Calculated properties

crystal & symmetry & system & functional & remark & result \\
\hline
O diffusion along the coincidence interface of Ir(111) with β-Si3N4(0001) & - & matched at 25:3 surface cells, rotated by 30°, Si3N4 strained by 3.2% and 3.2% & PBEsol & the same calculation in r2SCAN missed its lab check; an idealized interface; metastable, as the host can rebuild around the defect; some host atoms leave their sites in the lowest form & activation energy for migration of interstitial O along [1̄01] 2.29 eV; activation energy for migration of interstitial O along [12̄1] 2.29 eV \\
amorphous In-Ga-Zn oxide (In:Ga:Zn = 2:1:3) & - & O atom (bonded to 3 In and 1 Ga; to 3 In without the defect; 2.71 Å from the defect) at interstitial H (charge +1; as a hydroxyl; nearest metals Zn at 2.3 Å, Ga at 2.5 Å, Ga at 2.6 Å, In at 2.6 Å and In at 2.9 Å) & LAK on r²SCAN geometries & such values missed their lab check; a learned potential made the glass & ¹⁷O quadrupolar coupling constant C_Q 1.49 MHz \\
gaseous NbCl4(NEtMe) & - & name: tetrachloro(ethylmethylamido)niobium & ωB97X-D3(BJ) & - & zero-point vibrational energy 3.187 eV \\
vacancy-compensated Y-doped Pca2₁ ZrO₂, Y on 12.5% of cation sites and vacancies on 3.12% of O sites & - & clamped to the polar phase's (001) plane at 0% biaxial strain, in its own lowest orientation, one quasi-random Zr28Y4O62 cell & PBEsol & not checked against measurements & computed energy band gap (counting any defect levels) 3.5 eV \\
reaction Ir(EtCp)(cod)* → Ir(cyclo[C(CHCH3)CHCHCHCH])(cod)* + H* on Ir(211) precovered with 1.1 (EtCp) per nm² & - & 1.82 nm² cell, cod: 1,5-cyclooctadiene & RPBE//rev-vdW-DF2 & the layer rearranges into a higher form than its reference, and a lower one may exist; the search may have missed a lower arrangement of the layer; the clean surface was searched harder than the layer & transition-state energy relative to that on the clean surface, both referenced to the gas phase 0.97 eV \\
zircon-type HfSiO₄ & - & fluorine–hydrogen defect pair (F_O–Hᵢ), charge +1, spin 1/2, about C1 symmetry, nucleus: Si with 3 O at 1.60 to 1.61 Å and 1 F at 1.70 Å, 1.98 Å from the atom with the most spin & HSE06 & this charge is never the stable one & net unpaired spin inside the atomic Voronoi polyhedron 0.013 electrons; s-orbital spin population in the atom's PAW sphere -0.002 electrons; Np↑ − Np↓ in the atom's PAW sphere 0.002 electrons; d-projected spin magnetization within the atom's PAW sphere 0.008 electrons \\
HfO₂ & - & hafnium recoil atom, monoclinic baddeleyite structure, axes a < b < c, β = 99°, bonded to 7 O, 192-atom cell at 0 K, kicked along [-1 -0.09 0.02], 47° from pointing at a bonded neighbour, on a line that passes 0.8 Å from the O atom 3.5 Å ahead, one trajectory after a recoil of 51.4 eV & RPBE on r²SCAN geometries & not checked against measurements & excess energy of the relaxed damaged cell over the undamaged cell 11.76 eV \\
reaction W((CH3)3CN)2(N(CH3)2)2* → W(CH3C(CH2)(CH3)N)((CH3)3CN)(N(CH3)2)2* + H* on Si-terminated tetragonal WSi2(112) & - & - & optB88-vdW//rev-vdW-DF2 & this method puts whole depositions too far uphill & reaction energy relative to isolated adsorbed species, without coadsorbate interactions -0.57 eV \\
hexagonal La₂O₃ & No. 164 & cobalt in an interstitial position (Coᵢ) & HSE06 & a lower state may be missing; less sure for a partly filled d or f shell; r2SCAN misplaces the host's 4f levels; a charge may not be stable; the host's gap may be too narrow; this method missed its lab check & E(4+/3+) - E_VBM 0.47 eV; E_CBM - E(4+/3+) 4.76 eV; E(3+/2+) - E_VBM 0.60 eV; E_CBM - E(3+/2+) 4.63 eV; E(+/0) - E_VBM 4.24 eV; E_CBM - E(+/0) 0.99 eV \\
interfacial F in the Al(111)/Ti-TiN(111) coincidence interface (Ti-terminated TiN) & - & most stable site, one solute atom per 0.90 nm², matched at 13:12 surface cells, rotated by 16.1°, TiN strained by -1.7% and -1.7% & r2SCAN & an idealized interface, with no sites tried inside the TiN & closest F-Al separation at the solute atom 1.72 Å; on-site moment of the F solute by Hirshfeld population analysis 0.00 Bohr magnetons; site volume of the F solute from Voronoi tessellation 16.9 Å³ \\
GaN & - & silicon–fluorine defect pair (Si_Ga–Fᵢ), charge 0, Cs symmetry & HSE06 at r²SCAN's lattice & further local modes may be missing & F-Si bond distance at the defect site 1.791 Å \\
gaseous IrH(acac)Cl & - & acac: acetylacetonate & ωB97M-V//ωB97X-D3(BJ) & - & S–T gap (E_triplet − E_singlet) 35.6 kJ mol⁻¹ \\
AlN & - & substitutional chlorine impurity at the nitrogen site (Cl_N), net spin 0 μB at charge +2 and 1 μB at charge +1 & r2SCAN & such values missed their lab check & relaxation energy in charge state +2, from the equilibrium geometry of charge state +1 1.37 eV; mean number of phonons emitted (Huang–Rhys factor) on relaxing in charge state +2 from the charge +1 geometry 24; ħΩ (charge +2, +2/+1 configuration coordinate) 52 meV; ħΩ (charge +1, +2/+1 configuration coordinate) 54 meV; emission linewidth at 0 K for hole capture by the +1 charge state 0.67 eV \\
zinc-blende Ge₀.₅Si₀.₅ & No. 216 & substitutional tungsten impurity at the silicon site (W_Si), ordered model, charge -1, 1 unpaired electron & r2SCAN & - & W off-site displacement Δr 0.00 Å \\
InP & - & sulfur–vacancy defect pair (S_P–Vac_P), charge +1, spin 1/2, about C1 symmetry, nucleus: In with 2 P at 2.63 to 2.71 Å and 2 In at 3.22 to 3.23 Å, 3.22 Å from the atom with the most spin & HSE06 & this charge is never the stable one; the isotropic part lacks core polarization & ¹¹⁵In HFC tensor principal value closest to zero -185 MHz; principal ¹¹⁵In hyperfine coupling constant of intermediate magnitude -366 MHz; ¹¹⁵In hyperfine A-tensor eigenvalue with the largest absolute value -379 MHz \\
oxidation by H₂O₂(aq) combined with F⁻ of the silicon-germanium bond in the Si(OH)₃-GeH₃ cluster used to model SiGe & - & 3 further explicit waters, etchant at 1 mol/L, its parts already together, an alternative to the lowest path found, multistep oxidation & r²SCAN-D4/SMD//B3LYP-D4 & this method missed its lab check; ωB97M-V's barriers for Ge and SiGe are far above those from measured etch rates & Δ‡G at 25 °C (greatest increase from the reactants or any preceding local minimum) 52.3 kJ mol⁻¹ \\
bare (110) face of In₀.₅Ga₀.₅As & - & O atom (bonded to H and O) of intact adsorbed H2O2, coverage 0.69 per nm² & r²SCAN on r²SCAN+rVV10 geometries & the alloy is an ordered stand-in; at best metastable, as a reacted form is lower; less sure, as electrons probably drifted into a level that the hole pulls down & Bader charge of O with the core hole (hole charge included) -0.43 e; extra electrons in the adsorbate's Bader volumes with the core hole relative to the ground state (overestimate of charge transfer) 0.65 \\
outward oxygen transport at the (101̄0)-oriented ruthenium surface & - & 1.4 O atoms/nm², from its most stable site 2.15 to 4.3 Å deep to that up to 2.15 Å deep & rev-vdW-DF2 & not checked against measurements; not the effective barrier, as the route passes a lower minimum that would trap the atom & ETS − EIS without zero-point energy 1.45 eV \\
initially bare Si(100), with buckled dimers (p(2×2)), after adding 13.5 F per nm² & - & one impact of a neutral 25 eV He atom, incident along the normal, on a line that passes 0.72 Å from F 1.0 Å above the top and 1.81 Å from Si 0.2 Å below the top, slab at 0 K, depths below the host's highest atom, negative above it & r²SCAN molecular dynamics & one trajectory, not a mean & slab KE at t = 77.1 fs 6.47 eV; slab KE at t = 118.8 fs 6.36 eV; slab KE at t = 242.7 fs 8.02 eV \\
shorted capacitor of wurtzite Al0.67Sc0.33N (0001) on Pt(111) and under Zr-ended ZrN(111) & - & 8 cation planes thick, ordered alloy with zigzag chains of the rarer cation, fcc Pt and rock-salt ZrN strained to fit the film, abrupt single-domain model, at the top electrode & PBEsol on r²SCAN+rVV10 geometries & the same calculation in r2SCAN+rVV10 missed its lab check; a band edge may be pinned at the Fermi level; includes any change in the interface's bonding & change in electron Schottky barrier height on polarization reversal (P away from minus toward the electrode) 0.56 eV \\
diamond-cubic Ge & Fd-3m & S on Ge's site next to interstitial F, in its lowest form at each charge & HSE06 & - & relaxation volume of the defect with charge -1, electron chemical potential at the VBM 11.8 Å³; defect relaxation volume in charge state -1 at EF = E_CBM 3.6 Å³; biaxial strain coefficient of the defect formation energy ((001) plane, tensile positive), lowest value over all orientations, charge state -1, Fermi energy at the valence-band edge -91 meV/%; max. slope of formation energy vs. (001) biaxial tensile strain across orientational variants of the defect, q = -1, EF = VBM -26 meV/%; lowest slope of formation energy vs. tensile strain among defect orientations, uniaxial stress along [110], charge -1, Fermi level at the valence band maximum -70 meV/%; max. dE_f/dε over orientations (uniaxial stress ∥ [110], tensile ε > 0, q = -1, EF = E_VBM) 44 meV/% \\
nitrogen-containing SiO₂ on the (001) surface of silicon & - & O atom (bonded to 2 Si at 1.63 to 1.65 Å with an angle of 168°; 2.9 Å from the defect's centre; 1.3 Å into the amorphous SiO2 from the interface) at a regular Si-Si bond with added N (charge 0; spin moment 1 μB; 1.2 Å into the Si from the interface) in a stack & PBEsol ΔSCF on HSE06 geometries & atoms' shifts narrowly missed their lab check; one small model of the interface; the mean of any spin-split line & O 1s core-level shift (CLS) referenced to the same atom in the defect-free cell -0.25 eV \\
BAs (F-43m) with Si on 3.12% of the As sites (1.1×10²¹ cm⁻³) & - & periodic array of neutral dopants, at the undoped r2SCAN lattice, no spin-orbit coupling & TASK on r²SCAN geometries & the same calculation in HSE06 missed its lab check & optical hole mass with EF shifted rigidly in the undoped host bands to give the same hole count 0.311 mₑ; unscreened plasma frequency ħω_p (rigid-band model of the undoped host, same hole density) 2.25 eV \\
amorphous In-Ga-Zn-O (In:Ga:Zn = 5:1:6) & - & O atom (bonded to 2 In and 2 Zn; 3.64 Å from the defect) (the lower in coupling of 2 such) at an O vacancy with one H 3.2 Å away (charge -1; as H on metal; the missing O was bonded to 1 In, 1 Ga and 1 Zn; the metals nearest to the vacant site are In at 1.7 Å, In at 2.0 Å, In at 2.3 Å, Zn at 2.3 Å and Zn at 3.7 Å) & LAK on r²SCAN geometries & such values missed their lab check; a learned potential made the glass; the structure isn't a minimum in HSE06; metals trap two of the electrons, and in HSE06 such forms are almost never as stable as charge +1 & ¹⁷O quadrupolar coupling constant C_Q -3.16 MHz \\
germanium dangling bond with two Si back-bonds and one Ge back-bond near the SiO₂/Si₀.₇₅Ge₀.₂₅(001) interface, Si₀.₇₅Ge₀.₂₅ relaxed & - & 1.4 Å into the Si0.75Ge0.25 from interface 1, total charge 0, reaction: Ge• + H2O → Ge-OH + H & RPBE & one path at one site in one model; the released atom ends up bonded, not free; more than one step, with one saddle converged; not checked against measurements & ETS − E(DB⁰) − E(H₂O, gas) 2.29 eV \\
fluorinated (1̄11) surface of monoclinic ZrO₂ with 18.0 F atoms per nm² & - & reaction Zr* + 4 F* + 4 HCOOH(g) → Zr vacancy + Zr(HCOO)4(g) + 4 HF(g) at a top Zr atom (originally bonded to 6 F; already out on the surface, 6.4 Å from its lattice site), in a rebuilt form of the surface, 1.33 nm² cell & r²SCAN+rVV10 & this method missed its lab check on which materials etch; the last uptake includes an O atom's return to its site; the surface has many rebuilt forms, and lower ones may exist; the surface is metastable, as it has a lower form & overall reaction energy, normalized per atom removed 3.26 eV \\
indium zinc oxide (amorphous, 2 In per 1 Zn) & - & nearest metal to an H on metal at an O vacancy holding one H (charge +1) & LAK ΔSCF on r²SCAN geometries & not checked against measurements; a learned potential made the glass; without the cell's charged background, about 0.2 eV higher per unit of positive charge; some sites include a lasting rearrangement of the glass & Zn 2p BE shift vs. the defect-free film's Zn mean (average of 7 Zn sites) 0.35 eV; lowest Zn 2p chemical shift from the mean zinc binding energy in the defect-free film (7 sites where the atom is zinc) 0.00 eV; Eb(Zn 2p, highest of 7 Zn sites) − Eb(Zn 2p, defect-free film mean) 0.87 eV \\
short-circuited Ag/PbZr₀.₅Ti₀.₅O₃/Ag heterostructure (tetragonal P4mm film, all layers (001)-oriented) & - & 16 cation planes thick, ending in (Zr,Ti)O2 below and PbO above, ordered alloy, fcc Ag strained to fit the film, single domain, polarized away from the top interface & RPBE on r²SCAN+rVV10 geometries & not checked against measurements; an interface reacted; a band edge may be pinned at the Fermi level & out-of-plane electric field in the film (negative when opposite to the polarization) -3.9 MV/cm \\
GaInSSe₂ monolayer of the α-In₂Se₃ structure type, stacked Se-Ga-S-In-Se upward from the bottom & - & the polar form is the one with its fourfold metal below, in the reversed form with its fourfold metal above, on the polar form's lattice & HSE06 on r²SCAN+rVV10 geometries & not checked against measurements & energy relative to the polar form 552.20 meV per 5-atom cell; change in electrostatic potential from the vacuum below to the vacuum above 1.280 V \\
Pb₂ZrTiO₆ & No. 160 & substitutional iron impurity at the lead site (Fe_Pb), on the 3a site with 9 O neighbours at a mean 2.77 Å & r2SCAN & - & Bader charge of the Fe atom in charge state +3 1.67 e; Bader charge of the Fe atom in charge state +2 1.73 e; Bader charge of the Fe atom in charge state +1 1.52 e; Bader charge of the Fe atom in charge state 0 1.34 e; Bader charge of the Fe atom in charge state -1 1.06 e; Bader charge of the Fe atom in charge state -2 0.94 e \\
layered hexagonal ZnO with In donors on 8.33% of the cation sublattice and compensating metal-site vacancies on 4.17% of it, flat layers imposed & - & stress-free, one quasi-random Zn42In4O48 cell & LDA & not checked against measurements & a lattice parameter 3.398 Å; lattice parameter c 4.449 Å \\
ordered Mg₀.₁₂₅Zn₀.₈₇₅Se & No. 216 & substitutional cobalt impurity at the magnesium site (Co_Mg), an ordered alloy, with the pure elements as reservoirs & HSE06 & a hybrid suits this metal reservoir poorly; not checked against measurements & defect formation energy E^f for a mid-gap Fermi level 1.09 eV; q minimizing the formation energy E_f(q) at EF = Eg/2 above the VBM 0.00 e; defect formation energy ΔHD,q (q = 0, EF = EV) 1.09 eV \\